At the AM05 level, the magnesium gallium selenide MgGa2Se4 in Fd-3m, no. 227 shows a lowest ω_opt(Γ) (< 0 if imaginary) of 54.80 cm^-1.
According to r²SCAN+D3(BJ), orthorhombic MgSiN2 in Pna21 has a lowest ω_opt(Γ) (< 0 if imaginary) of 223.4 cm^-1, a mean high-frequency relative permittivity of 4.061 and a directionally averaged long-wavelength refractive index of 2.015.